Calculated properties

1. reactant complex of the gas-phase reaction Ru(cyclo[CHCHCHCHN])(EtCp) + SiF(OSiH3)3 → Ru(cyclo[CHCHCHCHN])F + Si(OSiH3)3(cyclo[C(CH2CH3)CHCHCHCH]), singlet; second reactant: a molecular model of a fluoride; surface modeled: silica: ωB97X-D3(BJ) Ru-C bond length (bond that breaks during the reaction) 2.15 Å, Ru-C Mayer bond order (bond broken by the reaction) 2.55, Si-F bond length (bond that breaks during the reaction) 1.59 Å, Si-F Mayer bond order (bond broken by the reaction) 1.13, r(Ru–F) for the bond made in the reaction 4.30 Å, Mayer bond order (MBO) of the Ru–F bond created during the reaction 0.00
2. transition state of the gas-phase silylation Ru(CH2CHCH2)2(cod) + Si2H6 → Ru(CH2CHCH2)(SiH3)(cod) + SiH3CH2CHCH2, singlet path; cod: 1,5-cyclooctadiene: ωB97X-D3(BJ) length of the breaking Ru–C bond 2.19 Å, MBO of the breaking Ru–C bond 1.14, breaking Si–Si bond length 3.65 Å, breaking-bond Si-Si bond order (Mayer) 0.02, forming Ru–Si bond length 2.38 Å, MBO of the forming Ru–Si bond 0.91
3. intermediate of the gas-phase reaction Ru(C2H5)Cp(CO)2 + SiH3OH → Ru(OSiH3)Cp(CO)2 + C2H6, singlet, in which the incoming O or N is bound to a CO's carbon; second reactant: a molecular model of a lone silanol, in its smallest model; surface modeled: silica: ωB97X-D3(BJ) Ru-C bond length (bond that breaks during the reaction) 2.58 Å, Ru-C Mayer bond order (bond broken by the reaction) 0.25, H-O bond length (bond that breaks during the reaction) 3.49 Å, H-O Mayer bond order (bond broken by the reaction) 0.00, r(Ru–O) for the bond made in the reaction 2.87 Å, Mayer bond order (MBO) of the Ru–O bond created during the reaction 0.00
4. gas-phase protolysis Ru(MeCp)2 + HCOOH → Ru(HCOO)(MeCp) + MeCpH, MeCpH: 1-methylcyclopentadiene: ωB97X-D3(BJ) Ru–C interatomic distance for the bond that reacts in the first reactant 2.16 Å, MBO of the reacting Ru–C bond in reactant 1 2.42, q(Ru) (Hirshfeld, reactant 1) 0.30 e, length of the reacting H–O bond in the second reactant 0.97 Å, Mayer's bond order for the reacting hydrogen-oxygen bond in the second-listed reactant 0.95
5. transition state of the gas-phase protolysis Ru(CH3)Cp(CO)2 + N2H4 → Ru(NH2NH)(CH3)(CO)2 + CpH, on the singlet potential energy surface: ωB97X-D3(BJ) length of the breaking Ru–C bond 2.56 Å, MBO of the breaking Ru–C bond 0.56, length of the breaking H–N bond 1.36 Å, MBO of the breaking H–N bond 0.32, forming Ru–N bond length 2.06 Å, MBO of the forming Ru–N bond 0.93